crystal	case	method	remark	result
reconstructed bare monoclinic HfO₂(001) with 2.8 nm⁻² of O sites then each taken by 2 Br	recoil ejection of HfBr2 from the surface, collective outward surface-normal recoil of 11.77 eV on HfBr₂ with its co-shared ligands, 3 Hf-O and 2 Br-Hf substrate bonds, Hf 2.47 Å below the highest atom, 1.06 nm² cell, 0 K, one trajectory, ejecta = kicked atoms and ligands that came along, less those that separated	r2SCAN molecular dynamics	may be off, as the trajectory didn't conserve energy well	total on-site magnetic moment of the departing fragment's atoms at 284.03 fs 0.00 μB; total on-site magnetic moment of the departing fragment's atoms at 380.03 fs 0.00 μB
(111)-oriented copper with 4.6 × 10¹⁴ nitrogen atoms/cm² added to its bare surface	recoil ejection of CuN from the surface, single trajectory, E_recoil = 8.228 eV, whole-group kick of CuN (shared ligands counted) outward along the normal, 8 Cu-Cu + 1 Cu-N + 3 N-Cu anchoring bonds, Cu depth 0.27 Å below the highest atom, 0.66 nm² cell at 0 K, departing fragment = kicked atoms + attached ligands − anything broken off	r2SCAN molecular dynamics	-	total on-site magnetic moment of the departing fragment's atoms at 148.95 fs 0.10 μB; total on-site magnetic moment of the departing fragment's atoms at 174.22 fs 0.36 μB; total on-site magnetic moment of the departing fragment's atoms at 177.02 fs 0.36 μB